Simulation summary

| compound | symmetry | system | functional | remark | γ_surf [J m-2] |
|---|---|---|---|---|---|
| Li6BaCa3P2N8(102) slab | P2_1/c | - | r²SCAN | - | 0.9 |
| Hg4Ge23 | Pm-3n | (111) surface | r²SCAN | may be polar | 0.8 |
| ZrSb2(111) slab | P4/nmm | - | r²SCAN | - | 0.6 |
| Ge2TeSe | P2/m | (001) surface | r²SCAN | - | 0.0 |